DFT results

| Crystal | System | Functional | Vertical position of O above the clean surface's outermost atoms [Å] | r(O–nearest Si) [Å] | r(O–nearest Zr) [Å] | Bader charge on O [e] |
|---|---|---|---|---|---|---|
| interstitial O in the subsurface of Si-terminated ZrSi₂(021) | lattice axes ordered c < a < b, 1.6 O/nm², most favourable site in the top 2.58 Å | rev-vdW-DF2 | -2.85 | 1.66 | 2.03 | -1.48 |